Simulation summary

Within DFT-r2SCAN, UCo3B2 (P6/mmm) is found to have a density ρ of 11.35 g/cc, a ΔE vs. competing phases of -47 meV atom⁻¹, a crystal binding energy relative to isolated atoms of 5.69 eV per atom and a DOS at E_F of 0.40 per eV per atom.
Within r2SCAN+rVV10, triclinic Cu₂NaRbO₄ (No. 2) is found to have a shear modulus G of 22 GPa and a Young's modulus E of 58 GPa.
LiTi2O2 (R-3m) was studied in DFT-r2SCAN, where its density ρ equals 4.16 g/cc, its crystal binding energy relative to isolated atoms equals 5.67 eV per atom and its DOS at E_F equals 0.368 per eV per atom.
Within r2SCAN+rVV10, monoclinic (H₃O)Br·H₂O (No. 8) is found to have a net magnetic moment μ of 0.00 Bohr magnetons per atom.
Within DFT-r2SCAN, Ta2AsTe2 (R3m) is found to have a net magnetic moment μ of 0.00 Bohr magnetons per atom.
Within r2SCAN+rVV10, cubic HgCsBr₃ (No. 221) is found to have a density ρ of 5.57 g/cc, a ΔE vs. competing phases of 15 meV atom⁻¹, a crystal binding energy relative to isolated atoms of 2.36 eV per atom and a DOS at E_F of 0.14 per eV per atom.
Within r2SCANh, hexagonal YCaNaH₆ (No. 174) is found to have an enthalpy of formation of -0.63 eV per atom.
Within r2SCAN+U, monoclinic Mn₄Ni₃F₁₄ (No. 12) is found to have a maximum atomic magnetic moment μ_max of 4.25 Bohr magnetons, a magnetization of 0.65 T and an energy by which FM order is favored over the best competing order of -30.2 meV per magnetic atom.
As measured, CuBr (F-43m) has a formation enthalpy of -104.6 kJ/mol (298 K). Within HSE06+D3, hexagonal copper(I) bromide (No. 194) is found to have an enthalpy of formation of -0.32 eV per atom.
trigonal Bi₂ZnMgSr (No. 156) was studied in HSE06+D3, where its V/N equals 28.6 Å^3/atom.
Within DFT-r2SCAN, rhombohedral Ni₂Co₂RbAs₂ (No. 166) is found to have a maximum atomic magnetic moment μ_max of 1.91 Bohr magnetons, a magnetization of 0.00 T, an abs((N_↑ − N_↓)/(N_↑ + N_↓)) at E_F of 0.0 % and an energy by which FM order is favored over the best competing order of -1 meV per magnetic atom.
orthorhombic BiAgRb₂ (No. 63) was studied in r2SCAN+rVV10, where its calculated bandgap energy equals 1.13 eV.